Simulation summary

PBE gives ScBAs2 (Cm) (+1.5% biaxial strain in the (001) plane) a volume per atom of 17.9 Å³/atom.

PBE+D3(BJ) predicts that HfSSe (P21/m) (+0.8% uniaxial strain along [001]) has a lowest zone-center optical phonon frequency (negative if imaginary) of 57.65 cm^-1.

revPBE gives rock-salt AgF (Fm-3m) (+2.4% uniaxial strain along [001], other dimensions held) (remark: doubtful) an electronic density of states near the Fermi level (within about 0.2 eV) of 0.151 states/eV per atom.

GW (G0W0@PBEsol) predicts that rock-salt PbTe (Fm-3m) has a theoretical direct band gap of 0.973 eV. Experiment gives it a smallest direct gap of 0.32 eV (rocksalt, 300 K, direct).

PBEsol gives MgCo6Ge3Si3 (P-6m2) (+2.4% biaxial strain in the (0001) plane) an electronic density of states near the Fermi level (within about 0.4 eV) of 0.549 states/eV per atom.

revPBE gives K2TaNbO6 (R3m) an electron band mass of 0.48 m_e.

SevenNet-0 (machine-learned potential) gives NaVO2 (C2/m) (+0.5% biaxial strain in the (001) plane) a volume per atom of 11.2 Å³/atom.

WC predicts that YInN2 (R-3m) has an electron band mass of 0.17 m_e.

PBE+U predicts that Mn2Ga2O5 (Ima2) has an E_f of -2.07 eV atom⁻¹.

SevenNet-0 (machine-learned potential) predicts that TaW (Cmmm) (+2% uniaxial strain along [010]) has a volume per atom of 17.2 Å³/atom.

r2SCAN predicts that 4H-zinc monosulfide (started as P63mc) has a theoretical band gap of 2.74 eV. As measured, ZnS (P63mc) has a band gap of 3.85 eV (4H).

HSE06 predicts that ScIn2AlO6 (R3) has a theoretical direct band gap of 4.626 eV.